Computed values

| compound | symmetry | functional | volume [Å³ per atom] |
|---|---|---|---|
| VW2Al | Ama2 | DFT-r2SCAN | 14.8 |
| ScHfCoSi2 | C2/m | DFT-r2SCAN | 15.6 |
| CaPd5P | P4/mmm | DFT-r2SCAN | 16.1 |
| ZrFe2SiC | Cmcm | DFT-r2SCAN | 12.5 |
| Ba2Cu2SbAs | P-6m2 | r2SCAN+rVV10 | 26.8 |
| Ca2Rh2GeSi | P4mm | DFT-r2SCAN | 19.9 |
| Li4ZrS4 | C2/m | DFT-r2SCAN | 19.2 |
| RuIr5 | P4/mmm | DFT-r2SCAN | 14.1 |
| Nb2Cr3Fe | R-3m | DFT-r2SCAN | 13.8 |
| ScMg2Zn | Cmcm | DFT-r2SCAN | 19.9 |
| RbNaTiF6 | P312 | DFT-r2SCAN | 17.8 |
| K2AuTlO | P2_1/m | r2SCAN+rVV10 | 27.6 |
| TiNbMnCo | P4mm | DFT-r2SCAN | 13.8 |
| La3Au2Zn4 | C2/m | DFT-r2SCAN | 23.1 |
| Sc2ZrAl | I-4m2 | DFT-r2SCAN | 21.6 |
| BaCu3In2 | Cmcm | DFT-r2SCAN | 21.7 |
| La12Zn5In | Immm | DFT-r2SCAN | 31.2 |
| ZrAuAl | P6_3mc | DFT-r2SCAN | 18.8 |
| CsCuZrBr6 | C2 | r2SCAN+rVV10 | 35.6 |
| HfCoZnAl | F-43m | DFT-r2SCAN | 14.6 |
| Sr2Ni17 | R-3m | DFT-r2SCAN | 12.8 |
| Sc5O | C2/c | DFT-r2SCAN | 20.4 |
| Cs2KMo3F12 | R-3m | r2SCAN+U | 18.8 |
| Y10Bi3Te3 | P-62m | r2SCAN+rVV10 | 27.8 |